Compound & Case & Theory & Remark & Result \\
\hline
glassy MgSiO₃ & one He atom, at one cell's bottleneck, in a ring of 3 Mg, 3 Si and 6 O atoms, centred 1.73 Å from the nearest atom of the undisturbed glass, closest contact He to Mg 1.93 Å & transition-state theory on r2SCAN+rVV10 & not checked against measurements; a learned potential made the glass; uncertain by an order of magnitude or more; a real film may be far more permeable & log10(P in mol/m/s/Pa) for the given cell, dilute-gas regime, 25 °C -33.2; log10(P in mol/m/s/Pa) for the given cell, dilute-gas regime, 200 °C -26.0; log10(P in mol/m/s/Pa) for the given cell, dilute-gas regime, 400 °C -22.3; log10(P in mol/m/s/Pa) for the given cell, dilute-gas regime, 900 °C -18.5 \\
amorphous GeS2 & one Cl2 molecule, at one cell's bottleneck, centred 2.29 Å from the nearest atom of the undisturbed glass, closest contact Cl to S 2.82 Å & transition-state theory on r2SCAN+rVV10 & not checked against measurements; a learned potential made the glass; may hold only below about 10^3 Pa; for the intact gas, which may also react with the glass; uncertain by an order of magnitude or more; a real film may be far more permeable & log10(P in mol/m/s/Pa) for the given cell, dilute-gas regime, 25 °C -33.7 \\
Si₄₀O₇₀ model of amorphous SiOₓ with x = 1.75 & one HF molecule & transition-state theory on r2SCAN+rVV10 & not checked against measurements; the glass is a bond-switching model; uncertain by an order of magnitude or more; a real film may be far more permeable; in some cells one of the path's saddles is unconfirmed, so the barrier may be too low & 5-cell median of log₁₀ permeability at 200 °C in the dilute limit, with permeability in mol·m/(m²·s·Pa) -16.5; 5-cell median of log₁₀ permeability at 400 °C in the dilute limit, with permeability in mol·m/(m²·s·Pa) -16.1; 5-cell median of log₁₀ permeability at 900 °C in the dilute limit, with permeability in mol·m/(m²·s·Pa) -15.6 \\
glassy As₂Se₃ & one CO2 molecule, at one cell's bottleneck, centred 2.23 Å from the nearest atom of the undisturbed glass, closest contact C to As 2.92 Å & transition-state theory on r2SCAN+rVV10 & not checked against measurements; a learned potential made the glass; a lower path may be missing; uncertain by an order of magnitude or more; a real film may be far more permeable & log10(P in mol/m/s/Pa) for the given cell, dilute-gas regime, 25 °C -32.0; log10(P in mol/m/s/Pa) for the given cell, dilute-gas regime, 200 °C -26.0; log10(P in mol/m/s/Pa) for the given cell, dilute-gas regime, 400 °C -22.8 \\